Compound & Symmetry & Functional & Result \\
\hline
cubic thallium dodecahydro-closo-dodecaborate & Fm-3 & r²SCAN & average Bader volume per Tl atom 31.2 Å3; average Bader volume per B atom 6.6 Å3; average Bader volume per H atom 10.7 Å3 \\
orthorhombic ThBa2S4 & Pbam & r²SCAN+rVV10 & average Bader volume per Ba atom 27.3 Å3; average Bader volume per Th atom 21.4 Å3; average Bader volume per S atom 33.6 Å3 \\